{"compound": "amorphous SiO2 with 4.1×10¹⁴ OH/cm²", "system": "reaction O-H* + HfCp(OMe)3 → O-Hf(C5H5)(OMe)2* + MeOH (HfCp(OMe)3 = (cyclopentadienyl)trimethoxohafnium) at a full inhibitor layer of (dimethylamino)trimethylsilane (bound by SiMe3(NMe2) + H* → SiC3H9* + C2H7N; 2.8 per nm²), less one molecule per cell,, 1.45 nm² periodic slab, gas held at 10 Pa", "method": "transition-state theory on r2SCAN+rVV10", "remark": "not checked against measurements; one patch of a glass that a learned potential made; the slab has a lower form; with estimated vibrations", "Ea(from adsorbed state, 250 °C) in the Arrhenius rate law [eV]": 0.01, "base-10 logarithm of the Arrhenius A factor for reaction from the adsorbed precursor state in s⁻¹ at 250 °C": 9.3, "log10 k_fwd (k_fwd in s⁻¹, adsorbed reactant) at 250 °C": 9.2, "log10(k_rev/s⁻¹) at 250 °C": 8.0, "Arrhenius desorption energy E_des of the gaseous product, T = 250 °C [eV]": 0.55, "log10(A_des / s⁻¹) for the gaseous product at 250 °C": 16.9}
{"compound": "Si_Se in free-standing monolayer 2H-WSe2", "method": "dielectric-dependent range-separated hybrid r2SCAN", "remark": "such values missed their lab check", "acceptor ionization energy (0/1-) [eV]": 1.25, "(0/1-) acceptor level below the conduction band [eV]": 1.32, "position of the 0/-1 defect transition level relative to E_vac [eV]": -4.51, "(1-/2-) double acceptor level above the valence band [eV]": 2.71, "(1-/2-) double acceptor level below the conduction band [eV]": -0.14, "position of the -1/-2 defect transition level relative to E_vac [eV]": -3.05}
{"compound": "gas-phase reaction InMe2(OiPr) → InHMe2 + Me2CO", "method": "r2SCAN-D4//PBE0-D3(BJ)", "remark": "not checked against measurements", "reaction enthalpy ΔHr at T = 298 K [kJ mol⁻¹]": 95.7}
{"compound": "reaction HN3(g) + e⁻ → N2(g) + NH⁻(g)", "system": "parent molecule: hydrazoic acid", "method": "CCSD(T)//ωB97X-D3(BJ)", "remark": "not checked against measurements", "minimum energy thermochemically required for the reaction at 0 K [eV]": 0.23}
{"compound": "amorphous Ga-Zn-O with Ga:Zn = 1:5", "system": "O atom (bonded to 1 Ga and 3 Zn; to 4 Zn without the defect; 2.51 Å from the defect) at an O vacancy holding one H (charge -1; as H on metal; the missing O was bonded to 4 Zn; nearest metals Zn at 1.8 Å, Zn at 1.8 Å, Zn at 2.2 Å, Zn at 2.7 Å and Zn at 3.3 Å)", "method": "r2SCAN", "remark": "not checked against measurements; a learned potential made the glass; metals trap two of the electrons, and in HSE06 such forms are almost never as stable as charge +1; without the cell's charged background, about 0.2 eV higher per unit of positive charge; with the core hole its sign may differ", "initial-state O 1s binding energy relative to the average for oxygen in the defect-free film [eV]": -0.10, "defect-induced initial-state shift in the O 1s binding energy of the same atom [eV]": -0.11}
{"compound": "amorphous TiO2 with 4.1×10¹⁴ OH/cm²", "system": "reaction O-H* + Ru(EtCp)2 → O-Ru(EtCp)* + EtCpH (Ru(EtCp)2 = bis(ethylcyclopentadienyl)ruthenium), simulation cell cross-section 1.46 nm²", "method": "r2SCAN+rVV10", "remark": "one patch of a glass that a learned potential made", "atoms-in-molecules (AIM) charge of the reacting O atom at the transition state [e]": -1.00, "atoms-in-molecules (AIM) charge of the reacting H atom at the transition state [e]": 0.14, "atoms-in-molecules (AIM) charge of the reacting Ru atom at the transition state [e]": 0.78}
{"compound": "pre-reaction complex of the gas-phase ligand exchange BCl3 + SiH3N(CH3)2 → BCl2N(CH3)2 + SiH3Cl", "system": "total electron spin 0", "method": "ωB97X-D3(BJ)", "entropy relative to the separated reactants at 298 K and 1 bar [J/(mol K)]": -192.5, "Hirshfeld fragment charge (first reactant) [e]": -0.34}
{"compound": "amorphous In-Ga-Zn-O (In:Ga:Zn = 2:1:2)", "system": "O atom (bonded to 2 In, 1 Ga and 1 Zn; to 1 In, 1 Ga and 1 Zn without the defect; 2.69 Å from the defect) at an O vacancy holding two H (charge 0; as two H on metals; the missing O was bonded to 1 In, 1 Ga and 2 Zn; nearest metals Zn at 2.0 Å, Zn at 2.0 Å, Ga at 2.5 Å, In at 2.8 Å and Zn at 3.1 Å)", "method": "r2SCAN", "remark": "such values missed their lab check; a learned potential made the glass; includes a lasting rearrangement of the glass", "C_Q(¹⁷O) [MHz]": -3.59, "asymmetry parameter of the nuclear quadrupole interaction": 0.52}
{"compound": "Ga1 In1 O4 Zn1", "space_group": "P2/m, #10", "system": "Hf_In, row-type Ga/Zn order, net charge +1, at the In position surrounded by 6 O between 2.17 and 2.23 Å away", "method": "r2SCAN", "remark": "such values missed their lab check", "average change in oxygen 1s binding energy from its perfect-crystal value for 3 atoms 2.1 Å from the defect center (initial-state approximation) [eV]": 0.24, "average change in oxygen 1s binding energy from its perfect-crystal value for 2 atoms 2.2 Å from the defect center (initial-state approximation) [eV]": 0.23, "oxygen 1s initial-state core-level shift (CLS) in binding energy with respect to the pristine crystal, for the one atom with the lower value among 2 inequivalent types 2.3 Å from the center of the defect [eV]": 0.20, "initial-state O 1s core-level binding energy shift relative to the pristine crystal for an atom 2.3 Å from the defect center (higher value of 2 inequivalent site types at that distance) [eV]": 0.40, "O 1s EB(defective) − EB(pristine) in the initial-state picture for an atom 5.0 Å from the defect centre [eV]": 0.73, "average change in oxygen 1s binding energy from its perfect-crystal value for 2 atoms 5.2 Å from the defect center (initial-state approximation) [eV]": 0.68}
{"compound": "Lu-substituted AlN in the zinc blende structure, with a Lu cation site fraction of 16.7%", "system": "cell and ions relaxed to zero stress, single Al40Lu8N48 SQS cell", "method": "HSE06 on r2SCAN+rVV10 geometries", "remark": "not checked against measurements", "valence band offset relative to the wurtzite phase (anion-aligned) [eV]": -0.06, "ΔCBM vs. wurtzite, anion alignment [eV]": -0.78}
{"compound": "beta-Si3N4", "space_group": "P63/m", "system": "B on N's site, 2c (on the threefold axis) N site, neutral, B relaxed off the site", "method": "r2SCAN", "d(B–N) for the nearest N atom among the neighbours of B and of its original site [Å]": 1.83, "B–N bond-stretching force constant (closest N atom among the neighbours of B and of its original site) [eV/Å²]": -0.4, "interatomic distance from B to each of its 3 nearest Si among the neighbours of B and of its original site [Å]": 1.93, "B–Si stretching force constant for the 3 nearest Si atoms among the neighbors of B and of its initial site [eV/Å²]": 14.1}
{"compound": "decomposition SiH3Cl* → SiH2Cl* + H* over Si-terminated PtSi(011), indexed with b < a < c", "method": "harmonic transition-state theory on RPBE//rev-vdW-DF2", "remark": "the reactant is unbound in this method, so this means little", "log10 k_fwd (s⁻¹) at 200 °C": 8.2, "log10 k_fwd (s⁻¹) at 300 °C": 8.8, "log10 k_fwd (s⁻¹) at 400 °C": 9.2}
{"compound": "the reaction HCl* → Cl* + H* on Mo(110) precovered with 8.0 N per nm²", "system": "1.12 nm² cell", "method": "harmonic transition-state theory on optB88-vdW//rev-vdW-DF2", "remark": "the same calculation in rev-vdW-DF2 missed its lab check on clean surfaces' barriers", "log10(k_rev/s⁻¹) at 300 °C, per site at unit coverages": -0.4}
{"compound": "amorphous In-Ga-Zn-O (In:Ga:Zn = 5:1:6)", "system": "Zn atom (bonded to 3 O; to 4 O without the defect; 1.84 Å from the defect) at an O vacancy (charge 0; the missing O was bonded to 3 In and 1 Zn; nearest metals In at 1.5 Å, Zn at 1.8 Å, In at 2.3 Å, In at 2.9 Å and Zn at 3.3 Å)", "method": "HSE06 on r2SCAN geometries", "remark": "such values missed their lab check; a learned potential made the glass", "⁶⁷Zn NMR quadrupolar coupling parameter C_Q [MHz]": -20.2}
{"compound": "aqueous cleavage of the Si-N bond of Si(OH)2-NH in the ring Si(OH)2NH(SiH2NH)3 (a cluster model of silicon nitride) by F⁻", "system": "3 extra explicit H2O, [etchant] = 1 M, associative pathway", "method": "r2SCAN-D4/SMD//B3LYP-D4", "remark": "this method missed its lab check; the change with temperature is unreliable; ωB97M-V's Si-N barriers are far below those from measured etch rates", "lg(k/s⁻¹) per bond from Eyring theory at 80 °C and c(etchant) = 1 mol/L": 1.9}
{"compound": "filled skutterudite LaFe4P12", "system": "r2SCAN-relaxed structure", "method": "r2SCAN with spin–orbit coupling + Boltzmann transport with a constant mean free path", "remark": "the same calculation in r2SCAN missed its lab check", "apparent carrier concentration from the magnitude of the mean Hall coefficient at 295 K [×10²² cm⁻³]": 0.863, "295 K Hall mobility per nm of MFP [cm²/(V s)]": 2.00}
{"compound": "α-In2Se3-type In2S3 bilayer with AcBbA BcCaB stacking and the fourfold-coordinated cations of both layers next to the interface", "system": "notation starts at the bottom, capitals mark anions, charge added by symmetric dual gating, carriers thermalized at 300 K, structure kept fixed", "method": "rev-vdW-DF2 with spin-orbit coupling", "remark": "not checked against measurements", "share of the doped holes in layer 1 from the bottom at p2D = 3×10¹³ cm⁻²": 0.51, "share of the doped holes in layer 2 from the bottom at p2D = 3×10¹³ cm⁻²": 0.49, "share of the doped holes in layer 1 from the bottom at p2D = 1×10¹³ cm⁻²": 0.52, "share of the doped holes in layer 2 from the bottom at p2D = 1×10¹³ cm⁻²": 0.48, "share of the doped holes in layer 1 from the bottom at p2D = 0.3×10¹³ cm⁻²": 0.55, "share of the doped holes in layer 2 from the bottom at p2D = 0.3×10¹³ cm⁻²": 0.45}
{"compound": "RP-phase Ca2HfO4", "system": "(001) film at 0% biaxial strain, space group Pbca, the ideal Ruddlesden-Popper cell's axes a ≤ b, single domain at 0 K and fixed strain", "method": "r2SCAN+rVV10 with PBEsol's Born charges and ε∞", "remark": "not checked against measurements", "smallest principal component of the static permittivity tensor": 13.5, "intermediate principal static dielectric constant": 19.1, "maximum static dielectric eigenvalue ε_max": 20.5}
{"compound": "gas-phase reaction HfCl(OH)3 → Hf(OH)3 + Cl", "method": "a collision-limit estimate on r2SCAN-D4//PBE0-D3(BJ)", "remark": "not checked against measurements", "log10 of the upper limit to the high-pressure-limit rate constant (s⁻¹) at 200 °C": -40.4, "log10 of the upper limit to the high-pressure-limit rate constant (s⁻¹) at 300 °C": -30.5, "log10 of the upper limit to the high-pressure-limit rate constant (s⁻¹) at 400 °C": -23.6}
{"compound": "clean cation-polar (A) GaAs(111)-2×2 surface", "system": "reaction CBr4(g) → CBr3* + Br* (dissociative adsorption; CBr3 goes to the As atom and Br to the Ga atom) at two bonded surface atoms (bare Ga and bare As), periodic surface cell, 1.66 nm²", "method": "HSE06-D3(BJ)//r2SCAN+rVV10", "remark": "not checked against measurements", "E_ads of the unreacted molecule (negative = bound) [eV]": -0.80, "energy of reaction from isolated reactants to product, at the best site identified [eV]": -1.46}
{"compound": "the reaction Hf(N(CH3)2)2* → Hf(CH3NCH2)(N(CH3)2)* + H* on Si-terminated HfSi(210) (axes b < c < a)", "method": "optB88-vdW//rev-vdW-DF2", "remark": "the same calculation in rev-vdW-DF2 missed its lab check; the barrier may be too low, as DFT didn't follow the whole path", "activation energy from the adsorbed reactant [eV]": 0.69}
{"compound": "ZnO (P63mc) with Br on 6.25% of the O sites (2.6×10²¹ cm⁻³)", "system": "periodic array of neutral dopants, at the undoped r2SCAN lattice, no spin-orbit coupling", "method": "TASK on r2SCAN geometries", "remark": "the same calculation in HSE06 missed its lab check", "absorption-edge blueshift of the pristine host in the rigid-band approximation (RBA) at equivalent electron doping [eV]": 1.948, "optical effective mass of the undoped host in the rigid-band approximation at the same electron concentration [m₀]": 0.559, "unscreened free-carrier plasma energy from rigid filling of the undoped host's conduction bands to the same electron concentration [eV]": 2.55}
{"compound": "ZrO2 with the monoclinic P21/c structure and 12.5% cationic substitution by Ti", "system": "cell and ions relaxed to zero stress, single Zr28Ti4O64 SQS cell", "method": "r2SCAN+rVV10", "monoclinic β angle [degrees]": 99.2, "volume per cation [Å3]": 34.33}
{"compound": "interstitial F in a non-crystalline In-Ga-Zn mixed oxide (In:Ga:Zn = 1:1:4 by moles of metal)", "system": "at a site where it rests at charge -1 as a fluoride ion, with F bonded to Zn at 2.04 Å, Zn at 2.26 Å, Zn at 2.43 Å, In at 2.50 Å, Fermi level at the conduction band minimum, against ½F2", "method": "DD-PBE0", "remark": "a learned potential made the glass; not checked against measurements; one site in one model", "formation energy of the defect in the -1 charge state [eV]": -3.74}
{"compound": "Pt adatom on Rh(100)", "method": "transition-state theory on r2SCAN+rVV10", "remark": "this method missed its lab check on barriers; the program warned about an electronic state", "single-path hopping rate in the most favorable direction at 25 °C [s⁻¹]": 1.2e-05, "single-path hopping rate in the most favorable direction at 100 °C [s⁻¹]": 0.036, "single-path hopping rate in the most favorable direction at 250 °C [s⁻¹]": 320, "single-path hopping rate in the most favorable direction at 400 °C [s⁻¹]": 49000}
{"compound": "amorphous In-Ga-Zn-O (In:Ga:Zn = 4:1:1)", "system": "H atom (of a hydroxyl; nearest O at 0.983 and 1.72 Å; its O has In at 2.19 Å (which has 6 O), In at 2.20 Å (6 O)) at interstitial H (charge +1; as a hydroxyl; nearest metals In at 2.4 Å, In at 2.8 Å, In at 2.8 Å, In at 2.9 Å and Ga at 3.0 Å)", "method": "HSE06 on r2SCAN geometries", "remark": "such values missed their lab check, which had only other elements; a learned potential made the glass", "quadrupolar coupling C_Q(²H) [MHz]": 0.242, "asymmetry parameter of the nuclear quadrupole interaction": 0.08}
{"compound": "wz-AlN with La on 8.33% of all cation sites, added plane by plane to adjacent (0001) layers", "system": "no external stress, supercell composition Al44La4N48, one polar domain", "method": "r2SCAN+rVV10", "clamped-ion contribution to the piezoelectric constant e33 [C/m²]": -0.51, "internal-strain term of e33 [C/m²]": 2.10, "clamped-ion C33 [GPa]": 429}
{"compound": "SnS-structured monolayer SnSe", "system": "under -2% uniaxial strain along the armchair direction, zigzag lattice constant fixed, relaxed from a polar initial structure", "method": "PBEsol with spin-orbit coupling", "remark": "not checked against measurements; it has no polar well", "calculated band gap [eV]": 0.40}
{"compound": "wurtzite GaN with Sr on 25% of the cation sites and Hf on 25% of the cation sites", "system": "stress-free, one quasi-random Ga24Sr12Hf12N48 cell", "method": "r2SCAN", "remark": "not checked against measurements", "vL along c at constant D [km/s]": 5.16}
{"compound": "monoclinic Ga2O3", "system": "C_i, total magnetic moment 1 μB for q = +3 and 0 μB for q = +2, metastable configuration at q = +2", "method": "HISS", "remark": "one charge is never the lowest (negative U); a lower electronic state was found; the host also self-traps holes; such values missed their lab check", "vertical emission energy for radiative hole capture at charge state +2 [eV]": 0.49, "vertical absorption energy for exciting a valence band electron to the defect at charge +3 [eV]": 5.36}
{"compound": "Pca21-phase ZrO2 doped with 3.12% Gd and 3.12% Sc (cation-site basis) and containing 1.56% compensating O vacancies (O-site basis)", "system": "σ = 0, Zr30GdScO63 SQS (one configuration), homogeneous P reversal through Pbcm, O anions traversing the metal planes", "method": "HSE06 on r2SCAN+rVV10 geometries", "remark": "4f levels left out", "calculated band gap (at the transition state) [eV]": 4.77}
{"compound": "CHCCHCHC adsorbed on Mo/Si-terminated tetragonal MoSi2(110)", "method": "rev-vdW-DF2", "remark": "this method missed its lab check", "formation energy relative to CH4(g) and H2(g) [eV]": 5.02}